Simulation summary

| compound | symmetry | theory | unscreened Drude plasma energy [eV] | lowest-energy plasmon [eV] | interband threshold energy Eib [eV] | solar energy absorption of an opaque layer [%] | luminous transmittance T_lum for a 10 nm thin film [%] | average interband ε₂ between 800 and 2500 nm |
|---|---|---|---|---|---|---|---|---|
| HfPd3 | Pm-3m | r2SCAN meta-GGA | 2.59 | 9.85 | 0.80 | 46 | 9 | 6.6 |